Computed values

Cl on O's site in amorphous In-Ga oxide (In:Ga = 1:1), Fermi level at the conduction band minimum, against ½Cl2 and ½O2
functional: HSE06 (relaxed in HSE06)
remark: a learned potential made the glass; not checked against measurements
SD of E_form over sites (charge state +1): 0.25 eV

low-density amorphous InGaZnO4 (4.75 g/cm³) with one O atom replaced by Cl, Fermi level at Ec, μ referenced to ½E[Cl2] and ½E[O2]
functional: r2SCAN
remark: a learned potential made the glass; not checked against measurements; some of its traps are shallow in r2SCAN, and may ionise in a larger cell
SD of E_form over sites (charge state -1): 0.45 eV

H interstitial in amorphous In-Ga-O (In:Ga = 3:1), EF at the CBM, referenced to ½H2
functional: HSE06 (relaxed in HSE06)
remark: a learned potential made the glass; not checked against measurements
SD of E_form over sites (charge state +1): 0.19 eV

two H trapped at one O vacancy in amorphous In–Ga–Zn–O with an In:Ga:Zn cation ratio of 1:1:4, Fermi level at Ec, μ referenced to ½E[O2] and ½E[H2]
functional: r2SCAN
remark: a learned potential made the glass; not checked against measurements
SD of E_form over sites (charge state +2): 0.31 eV
SD of E_form over sites (charge state 0): 0.42 eV

Cl_i defect in amorphous In-Ga-Zn oxide, cation ratio In:Ga:Zn = 2:1:2, EF at the CBM, referenced to ½Cl2
functional: r2SCAN
remark: a learned potential made the glass; not checked against measurements
SD of E_form over sites (charge state -1): 0.49 eV

one Cl atom replacing one O atom in amorphous Ga-Zn oxide (Ga:Zn atomic ratio 1:5), Fermi level at Ec, μ referenced to ½E[Cl2] and ½E[O2]
functional: HISS
remark: a learned potential made the glass; not checked against measurements
SD of E_form over sites (charge state +1): 0.74 eV

F interstitial in amorphous In-Ga-O (In:Ga = 2:1), EF at the CBM, referenced to ½F2
functional: HSE06 (relaxed in HSE06)
remark: a learned potential made the glass; not checked against measurements
SD of E_form over sites (charge state -1): 0.32 eV

H_i defect in amorphous In-Ga-Zn oxide, cation ratio In:Ga:Zn = 5:1:3, EF at the CBM, referenced to ½H2
functional: HISS
remark: a learned potential made the glass; not checked against measurements; some of its traps are shallow in r2SCAN, and may ionise in a larger cell
SD of E_form over sites (charge state -1): 0.32 eV

one Cl atom replacing one O atom in amorphous In-Zn oxide (In:Zn atomic ratio 2:1), Fermi level at Ec, μ referenced to ½E[Cl2] and ½E[O2]
functional: HSE06 (relaxed in HSE06)
remark: a learned potential made the glass; not checked against measurements; some sites trap no further electrons
SD of E_form over sites (charge state +1): 0.34 eV

single F-for-O substitution in an amorphous oxide with cation composition In:Ga:Zn = 3:1:1, Fermi level at Ec, μ referenced to ½E[F2] and ½E[O2]
functional: HSE06 (relaxed in HSE06)
remark: a learned potential made the glass; not checked against measurements; the sites that gave a value needn't be typical; some sites trap no further electrons; some of its traps are shallow in r2SCAN, and may ionise in a larger cell
SD of E_form over sites (charge state -1): 0.65 eV

single F-for-O substitution in an amorphous oxide with cation composition In:Ga:Zn = 1:4:1, Fermi level at Ec, μ referenced to ½E[F2] and ½E[O2]
functional: HSE06
remark: a learned potential made the glass; not checked against measurements; some of its traps are shallow in r2SCAN, and may ionise in a larger cell
SD of E_form over sites (charge state -1): 0.29 eV

F_i defect in amorphous In-Ga-Zn oxide, cation ratio In:Ga:Zn = 1:1:2, EF at the CBM, referenced to ½F2
functional: HSE06
remark: a learned potential made the glass; not checked against measurements
SD of E_form over sites (charge state -1): 0.34 eV

interstitial H in amorphous Ga-Zn oxide (Ga:Zn = 1:1), Fermi level at the conduction band minimum, against ½H2
functional: HSE06
remark: a learned potential made the glass; not checked against measurements
SD of E_form over sites (charge state +1): 0.22 eV
σ(E_form) over sites (q = -1, hydride only at q = -1): 0.34 eV

V_O in a-In-Zn-O (In:Zn = 5:1), EF at the CBM, referenced to ½O2
functional: r2SCAN
remark: a learned potential made the glass; not checked against measurements
SD of E_form over sites (charge state +2): 0.63 eV

an O vacancy holding one H in amorphous In-Ga oxide (In:Ga = 1:2), Fermi level at the conduction band minimum, against ½O2 and ½H2
functional: HSE06
remark: a learned potential made the glass; not checked against measurements; some of its traps are shallow in r2SCAN, and may ionise in a larger cell
SD of E_form over sites (charge state -1): 0.58 eV

O_i defect in amorphous In-Ga-Zn oxide, cation ratio In:Ga:Zn = 2:1:3, EF at the CBM, referenced to ½O2
functional: HSE06 (relaxed in HSE06)
remark: a learned potential made the glass; not checked against measurements, and a related check on crystals missed
SD of E_form over sites (charge state 0): 0.25 eV
SD of E_form over sites (charge state -1): 0.33 eV
SD of E_form over sites (charge state -2): 0.44 eV

V_O in a-Ga-Zn-O (Ga:Zn = 2:1), EF at the CBM, referenced to ½O2
functional: HSE06 (relaxed in HSE06)
remark: a learned potential made the glass; not checked against measurements
SD of E_form over sites (charge state +2): 0.70 eV
SD of E_form over sites (charge state 0): 0.33 eV

O vacancy filled by one H in amorphous In-Ga-Zn oxide, In:Ga:Zn atomic ratio 4:1:1, Fermi level at Ec, μ referenced to ½E[O2] and ½E[H2]
functional: DD-PBE0
remark: a learned potential made the glass; not checked against measurements; some of its traps are shallow in r2SCAN, and may ionise in a larger cell
SD of E_form over sites (charge state -1): 0.49 eV

Cl on O's site in amorphous In-Zn oxide (In:Zn = 1:2), Fermi level at the conduction band minimum, against ½Cl2 and ½O2
functional: HSE06 (relaxed in HSE06)
remark: a learned potential made the glass; not checked against measurements
SD of E_form over sites (charge state +1): 0.42 eV

O_i defect in amorphous In-Ga-Zn oxide, cation ratio In:Ga:Zn = 4:2:3, EF at the CBM, referenced to ½O2
functional: HSE06
remark: a learned potential made the glass; not checked against measurements, and a related check on crystals missed
SD of E_form over sites (charge state 0): 0.17 eV
SD of E_form over sites (charge state -2): 0.52 eV

single F-for-O substitution in an amorphous oxide with cation composition In:Ga:Zn = 2:3:1, Fermi level at Ec, μ referenced to ½E[F2] and ½E[O2]
functional: HISS
remark: a learned potential made the glass; not checked against measurements
SD of E_form over sites (charge state +1): 0.51 eV

single F-for-O substitution in an amorphous oxide with cation composition In:Ga:Zn = 1:2:1, Fermi level at Ec, μ referenced to ½E[F2] and ½E[O2]
functional: HSE06 (relaxed in HSE06)
remark: a learned potential made the glass; not checked against measurements
SD of E_form over sites (charge state +1): 0.27 eV

N_O defect in amorphous Ga2O3, Fermi level at Ec, μ referenced to ½E[N2] and ½E[O2]
functional: HISS
remark: a learned potential made the glass; not checked against measurements, and a related check on crystals missed
SD of E_form over sites (charge state +1): 0.42 eV
SD of E_form over sites (charge state -1): 0.33 eV

one F atom replacing one O atom in amorphous In-Ga oxide (In:Ga atomic ratio 1:5), Fermi level at Ec, μ referenced to ½E[F2] and ½E[O2]
functional: r2SCAN
remark: a learned potential made the glass; not checked against measurements
SD of E_form over sites (charge state +1): 0.44 eV